Simulation summary

Compound, Space group, Functional, Remark, Formation energy [eV per atom]
CrFeIr4Ge2, "R-3m, no. 166", GGA-PBE, doubtful: it includes the strain energy of another functional's geometry, -0.01